DFT results

Calculations on the initial uptake of tricarbonyl(trimethylenemethane)ruthenium after the inhibitor butanethiol (100 Pa; a full layer wherever it stays) on model Cu native oxide (Cu₂O(100), [μ-OH] = 5.6 nm⁻²) vs. a-SiO₂ ([OH] = 4.1 nm⁻²) (at 10 Pa precursor) with transition-state theory on r²SCAN+rVV10 (no better than guessing on published processes) (remark: this method missed its lab check on sticking probabilities; first steps on ideal surfaces, not a film's selectivity; one patch of a glass that a learned potential made; the limits are for a further step that takes 1 s or no time; the reference surface relaxed to a lower form; the slab has a lower form; this approach missed its lab check on selectivity; uptake on oxidised Cu may be too low) yield a lower bound of log10 of the oxidized-Cu-to-SiO₂ uptake-rate ratio at 250 °C of -52.3, a lower bound of log10 of the oxidized-Cu-to-SiO₂ uptake-rate ratio at 350 °C of -43.7, a log10 of the oxidized-Cu/SiO₂ uptake rate ratio, upper limit, at 250 °C of -50.8 and a log10 of the oxidized-Cu/SiO₂ uptake rate ratio, upper limit, at 350 °C of -40.5.